DFT results

Ti₂ZrMoTe₈ [P2/m], sheet, 1-layer slab by r2SCAN (remark: not the ground state; doubtful: it includes the strain energy of another functional's geometry) → formation enthalpy -0.68 eV/atom
CsLiCd₃O₄ [Cm] by r2SCAN → formation enthalpy -1.36 eV/atom
Ti₃Mo₂Si₃C₈ [P3m1] by PET-OMAD-S (machine-learned potential) → formation enthalpy 0.09 eV/atom
HfSn₂GeO₈ [Cmmm] by MACE-MPA-0 (machine-learned potential) → formation enthalpy -2.24 eV/atom
Ag₂AlF₅ [Immm] by r2SCAN → formation enthalpy -2.55 eV/atom
Nb₄Mo₈IrRh₃ [Cm] by PBEsol → formation enthalpy -0.14 eV/atom
LuScCF₂ [C2/m] by BEEF-vdW → formation enthalpy -2.51 eV/atom
Sc2RhGeSi [C2/m] by vdW-DF3-opt1 (remark: doubtful: it includes the strain energy of another functional's geometry) → formation enthalpy -1.03 eV/atom
TiNbMo₂N₄ [P-6m2] by BEEF-vdW (remark: doubtful: it includes the strain energy of another functional's geometry) → formation enthalpy -0.79 eV/atom
Y₄RhAl [F-43m] by HSE06 → formation enthalpy -0.62 eV/atom
InPd₄BiSb₂ [Imm2] by vdW-DF-cx (remark: doubtful: it includes the strain energy of another functional's geometry) → formation enthalpy -0.34 eV/atom
AgSnSb [F-43m] by HSE06 (remark: doubtful: it includes the strain energy of another functional's geometry) → formation enthalpy 0.08 eV/atom